Simulation summary

Task: estimate the r2SCAN+rVV10 result for an isolated slab with 5 metal-atom layers built from bulk P21/c ZrO2 in the (111) orientation (49 Å² surface cell with 4 O chemisorbed on each side of the slab in a peroxide configuration) (remark: not checked against measurements).
Answer: avg. bond length of surface O (CN = 3) 2.06 angstrom, mean net Bader charge of surface O coordinated to 3 metal atoms -1.28 e, avg. bond length of surface O (CN = 4) 2.24 angstrom, mean net Bader charge of surface O coordinated to 4 metal atoms -1.36 e, mean bond length of peroxide O bound to 1 cation (at the surface) 2.05 Å and mean Bader charge of peroxide O bound to 1 cation (at the surface) -0.56 e